DFT results

Calculations on KRuSe₂ (No. 160) with r2SCAN meta-GGA yield a ΔHf of -0.63 eV atom⁻¹.

Calculations on LuRuZn₂ (No. 139) with optB88-vdW yield a V/N of 16.5 Å^3/atom.

Calculations on AsSeCl (No. 156) with r²SCAN+D3(BJ) yield a V/N of 23.9 Å^3/atom.

Calculations on ZrAuGe₂ (No. 123) with r2SCAN meta-GGA yield a ΔHf of -0.36 eV atom⁻¹.

Calculations on Y₂CoPtB (No. 123) with MACE-MPA-0 (machine-learned potential) yield a bulk modulus K of 102 GPa.

Calculations on Sr₂LaNbO₆ (No. 87) with HSE06 hybrid DFT yield a V/N of 15.1 Å^3/atom.

Calculations on TiSe₂I₂ (No. 12) with HSE06+D3 yield a theoretical Eg^dir of 1.715 eV.

Calculations on CsKIn2O2 (Cm) (+1.2% shear strain between [001] and [010]) with GLLB-SC yield a theoretical band-gap energy of 1.94 eV.